With HSE06//r²SCAN+rVV10, we obtain for β-Si3N4(0001) with 6.0 Cl and 6.0 NH per nm² (remark: this level lies at the slab's back; a thin slab's edges, which may be those of its other face) a CBM energy relative to vacuum of -2.04 eV.